Computed values

GeSn₂N₄ (No. 6) | PBE | calculated band gap 0.26 eV
CdSiS₂ (No. 187) | r²SCAN+rVV10 (remark: doubtful: the gap is so narrow that the bands may be crossed or inverted) | calculated band gap 0.11 eV
InNiPdSn (No. 156), fixed AgNiPdSn cell | revPBE | calculated band gap 0.00 eV
Ga₂AlSb₃ (No. 44) | PBEsol | calculated band gap 0.45 eV
ordered PtGe₀.₅Si₀.₅ (No. 25) | WC | calculated band gap 0.00 eV
CoRuSi₂Ge₂ (No. 166) | PBE | calculated band gap 0.00 eV
SrCaHf₂O₆ (No. 44) | PBE0@PBE | calculated band gap 6.74 eV
GeSiN₂O (No. 9) | B3LYP | calculated band gap 5.78 eV
Ti₄HgPbC₂ (No. 187), under biaxial strain of +1% in the (11-20) plane | revPBE | calculated band gap 0.00 eV
SiC (P-6m2), -2% uniaxial strain along [1-100] | r²SCAN+rVV10 | calculated band gap 2.12 eV [observed: unstrained SiC (4H, P63mc): band gap 3.27 eV (indirect)]
beta-GeTe | PBE0 | calculated band gap 0.00 eV [observed: GeTe (amorphous): optical gap 0.7 eV (298 K, Tauc extrapolation, optical absorption)]
Cr₂OSBr₂ (No. 25) | PBE | calculated band gap 0.33 eV
Li₂TaNbO₆ (No. 12), [100] axis strained by +2.4%, remaining dimensions unchanged | PBE | calculated band gap 3.60 eV
ordered W₀.₅Mo₀.₅O₃ (No. 38), under 3 GPa pressure | HSE06@PBE | calculated band gap 2.95 eV
GeSi5C6 (P3m1), at 6 GPa | PBE | calculated band gap 1.73 eV
RbBr (No. 225), fixed RbI cell | PBE | calculated band gap 3.77 eV [observed: unstrained RbBr (NaCl structure, Fm-3m): band gap 7.2 eV]